Crystal	Symmetry	Case	Functional	Remark	Result
HfGe (hafnium germanide)	Cmcm	(111) facet	DFT (r2SCAN)	on (111), nearest to Ge and Hf	DFT-r2SCAN reaction barrier for NH3 dissociation starting from the free molecule and clean surface 0.08 eV; r2SCAN activation energy for dissociation of adsorbed NH3 1.17 eV; ETS for NH3 dissociation in r2SCAN 0.08 eV; r2SCAN final-state (FS) energy of NH3 split into neighbouring adsorbates -0.30 eV
ordered Ga0.25Al0.75Sb (102) surface	I-42m	-	DFT (r2SCAN)	on (102), with the saddle 0.14 eV below the gas	DFT-r2SCAN reaction barrier for NH3 dissociation starting from the free molecule and clean surface 0.00 eV
BaSr2As2 (barium strontium arsenide)	P-3m1	(0001) facet	DFT (r2SCAN)	on (0001), N next to Sr, H to As and Sr	DFT-r2SCAN reaction barrier for NH3 dissociation starting from the free molecule and clean surface 0.13 eV; r2SCAN activation energy for dissociation of adsorbed NH3 0.75 eV; ETS for NH3 dissociation in r2SCAN 0.13 eV
D022 HfGa3	I4/mmm	(112) surface	DFT (r2SCAN)	on (112), N next to Hf, H to Ga and Hf	DFT-r2SCAN reaction barrier for NH3 dissociation starting from the free molecule and clean surface 0.13 eV; r2SCAN activation energy for dissociation of adsorbed NH3 1.17 eV; ETS for NH3 dissociation in r2SCAN 0.13 eV